According to DD-PBE0 + transition-state theory with r2SCAN prefactors, a-InGaZnO4 (cooled at 270 K/ps) with interstitial H (168-atom model no. 7) (remark: a learned potential made the glass; the activation energy is too high, to judge by measurements) has a log10(D [cm²/s]) (q = +1, T = 100 °C) of -17.6, a log10(D [cm²/s]) (q = +1, T = 200 °C) of -14.0, a log10(D [cm²/s]) (q = +1, T = 300 °C) of -11.7 and a log10(D [cm²/s]) (q = +1, T = 400 °C) of -10.1.